Compound & Space group & System & experiment & Theory & Remark & Result \\
\hline
Cu2 In1 Pt3 & Cmmm & - & - & PET-OMat-S (machine-learned potential) & - & shear modulus (Hill average) 54.48 GPa; Young's modulus (Hill average) 148.1 GPa; Poisson's ratio (Hill average) 0.359; longitudinal speed of sound in a polycrystal 4.040 km/s; transverse speed of sound in a polycrystal 1.896 km/s; elastic Debye temperature 257.1 K \\
Au1 Co2 Hf2 & P4/mbm & (100) face, 6.9 Å slab & - & HSE03 & doubtful & density of states within about 0.2 eV of the Fermi level 0.841 states/eV per atom \\
Au5 Hf1 & C2/m & (010) face, 7.9 Å slab & - & r²SCAN & - & computed band gap 0.00 eV \\
CdHg2Zn2S5 & R3m & (11-20) surface, 6.0 Å film & - & r²SCAN & - & surface energy 0.36 J/m² \\
Br2 Se1 Sr2 & R-3m & free-standing 2D crystal, 1 ML & - & HSE12 & - & computed band gap 4.78 eV \\
hexagonal YGaO3 & P63cm & - & - & AM05 & doubtful: it includes the strain energy of another functional's geometry & formation energy -2.79 eV per atom \\
ordered Cd0.5Hg0.5S0.625Te0.375 & Pm & - & - & HSE & - & computed gap between filled and empty levels 0.086 eV \\
Cu1 Mg1 S2 & P3m1 & (11-20) face, 3.8 Å slab & - & r²SCAN & - & mean distance to the nearest neighbour 2.393 Å; distance between the film's outermost nuclei 1.629 Å; shortest distance between two atoms 2.353 Å \\
N5 Nb4 & I4/m & In incorporated on the Nb sublattice (In_Nb), substitution level 1/16 & - & HSE & - & density of states within about 0.4 eV of the Fermi level 0.126 states/eV per atom \\
As6 La5 Y1 & C2/m & (010) face, 19.3 Å slab & - & GGA-PBEsol & - & surface energy 1.20 J/m² \\
Ga1 La1 & C2/c & Sn incorporated on the Ga sublattice (Sn_Ga), substitution level 1/14 & - & PET-OMat-S (machine-learned potential) & - & substitution energy -0.52 eV \\
C2 Cs1 N5 & C2/c & (001) face, 12.0 Å slab & - & GGA-PBEsol & - & ionization potential 6.55 eV \\
Ni1 Si2 Ta2 & C2/m & (001) face, 8.0 Å slab & - & GGA-PBEsol & - & density of states within about 0.2 eV of the Fermi level 0.529 states/eV per atom \\
C1 Hf5 O2 Zr1 & Cm & - & - & r²SCAN & - & density of states within about 0.4 eV of the Fermi level 0.654 states/eV per atom; shear modulus (Hill average) 82.01 GPa; Young's modulus (Hill average) 213.2 GPa; energy of mixing from Zr6CO2 and Hf6CO2 in the P-31m structure 0.137 meV/atom; Poisson's ratio (Hill average) 0.300; longitudinal speed of sound in a polycrystal 4.870 km/s \\
Ag3 Si1 Te4 & I-42m & Se incorporated on the Te sublattice (Se_Te), substitution level 1/16 & - & GGA-PBEsol & - & density of states within about 0.4 eV of the Fermi level 0.467 states/eV per atom \\
Al2 Ga1 N6 Sc3 & P3m1 & P incorporated on the N sublattice (P_N) (site 6 of 6), substitution level 1/18 & - & MACE-MPA-0 (machine-learned potential) & - & substitution energy 1.31 eV \\
HfFe4Ge2 & P42/mnm & - & - & SevenNet-l3i5 (machine-learned potential) & - & formation energy -0.31 eV per atom \\
B4 C4 La1 & P-6m2 & - & - & MACE-MPA-0 (machine-learned potential) & - & formation energy -0.21 eV per atom \\
Ir7 Rh2 & P-31m & (10-10) face, 8.1 Å slab & - & HSE & doubtful & density of states within about 0.2 eV of the Fermi level 0.826 states/eV per atom \\
Mn3Ge & P63/mmc & (0001) surface, 4.1 Å film & bulk Mn3Ge (phase not stated): band gap 0 eV (a metal, no gap) & GGA-PBEsol & - & computed band gap 0.00 eV \\
Hg1 Se1 Sn1 & P3m1 & - & - & HSE & - & computed smallest direct gap 1.085 eV \\
Cr1 Mo4 Nb1 & P2/m & - & - & AM05 & - & density of states within about 0.4 eV of the Fermi level 0.620 states/eV per atom \\
C2 Mg1 S1 Sc4 & P-6m2 & - & - & OFR2 & - & density of states within about 0.4 eV of the Fermi level 0.485 states/eV per atom \\
NiAs-type aluminium phosphide & - & Sb incorporated on the Al sublattice (Sb_Al), substitution level 1/18 & - & vdW-DF3-opt2 & - & density of states within about 0.4 eV of the Fermi level 0.134 states/eV per atom \\